Calculated properties

formula & symmetry & theory & elastic shear modulus [GPa] & elastic modulus (E) [GPa] \\
\hline
Ni$_{3}$Cu & P6$_{3}$/mmc & r²SCAN & 82 & 217 \\